DFT results

formula & space group & theory & transverse speed of sound in a polycrystal [km/s] & elastic Debye temperature [K] & experiment \\
\hline
wurtzite CdTe & P63mc & PBE & 1.555 & 157.4 & CdTe (F-43m): Debye temperature 160 K (calorimetric, limit T to 0 K); CdTe (zincblende, F-43m): transverse speed of sound 1.7 km/s (300 K) \\